First-principles data

r2SCAN+rVV10 run on Mg2MnN2 (space group C2/m), (20-1) surface finished: work function = 3.13 eV